According to MACE-MPA-0 (machine-learned potential), CaLa2HfZn4 [R-3m] (+1% [0001] uniaxial strain) has a ΔE vs. the undeformed cell of 0.562 meV per atom and an axial stress under uniaxial loading (tensile positive) of 0.745 GPa.